Calculated properties

Compound  System  Method  Remark  Result
the gas-phase reaction Ru(C2H5)Cp(CO)2 + HOSiH2OSiH2OH → Ru(OSiH2OSiH2OH)Cp(CO)2 + C2H6  path: proton relay through the neighboring OH; second reactant: a molecular model of a pair of neighbouring silanols; surface modeled: silica  ωB97X-D3(BJ)  -  entropy of the singlet transition state for step 1 of 2 relative to the separated reactants at 298 K and 1 bar -203.3 J/(mol K); change in zero-point energy from the free reactants to the transition state of step 1 of 2 on the singlet surface -7.2 kJ/mol
the gas-phase ligand exchange RuF5 + SiH2I2 → RuF4I + SiH2FI  -  ωB97X-D3(BJ)  -  transition-state entropy at 298 K and 1 bar (relative to the separated reactants, quartet path, step 3 of 3) -154.4 J/(mol K); zero-point contribution to the transition-state enthalpy (relative to the separated reactants, quartet path, step 3 of 3) 1.4 kJ/mol
gas-phase protolysis Ti(CH3)2Cp2 + HI → Ti(CH3)Cp2I + CH4  -  ωB97X-D3(BJ)  -  entropy of the singlet transition state for step 1 of 2 relative to the separated reactants at 298 K and 1 bar -165.8 J/(mol K); change in zero-point energy from the free reactants to the transition state of step 1 of 2 on the singlet surface 5.5 kJ/mol
the gas-phase reaction Mo(N(CH3)2)4 + cyclo[NHSiH2NHSiH2] → Mo(NHSiH2NHSiH2N(CH3)2)(N(CH3)2)3  second reactant: a molecular model of a silazane ring of two Si; surface modeled: silicon nitride  ωB97X-D3(BJ)  a structure keeps a stray imaginary mode  entropy of the singlet transition state for step 1 of 2 relative to the separated reactants at 298 K and 1 bar -196.4 J/(mol K); change in zero-point energy from the free reactants to the transition state of step 1 of 2 on the singlet surface 11.8 kJ/mol
the gas-phase reaction Ru(C2H5)Cp(CO)2 + SiH3OH → Ru(OSiH3)Cp(CO)2 + C2H6  second reactant: a molecular model of a lone silanol, in its smallest model; surface modeled: silica  ωB97X-D3(BJ)  -  entropy of the singlet transition state for step 2 of 2 relative to the separated reactants at 298 K and 1 bar -155.5 J/(mol K); change in zero-point energy from the free reactants to the transition state of step 2 of 2 on the singlet surface 3.4 kJ/mol
gas-phase insertion pathway from SiH3N(CH3)2 + GeH2 to CH3N(CH3)SiH2GeH3  -  ωB97X-D3(BJ)  -  ΔS‡ (298 K, 1 bar, singlet path, relative to separated reactants) -165.6 J/(mol K); ZPVE correction to ΔH‡ (singlet path, separated-reactant reference) 10.5 kJ/mol
gas-phase ligand exchange Ti(CH3)2Cp2 + AlCl3 → Ti(CH3)2CpCl + AlCpCl2  -  ωB97X-D3(BJ)  -  entropy of the singlet transition state for step 1 of 2 relative to the separated reactants at 298 K and 1 bar -166.9 J/(mol K); change in zero-point energy from the free reactants to the transition state of step 1 of 2 on the singlet surface -5.0 kJ/mol
gas-phase ligand exchange Ir(acac)(cod) + AlCl3 → Ir(cod)Cl + Al(acac)Cl2  acac: acetylacetonate, cod: 1,5-cyclooctadiene  ωB97X-D3(BJ)  -  entropy of the singlet transition state for step 1 of 2 relative to the separated reactants at 298 K and 1 bar -180.4 J/(mol K); change in zero-point energy from the free reactants to the transition state of step 1 of 2 on the singlet surface 0.6 kJ/mol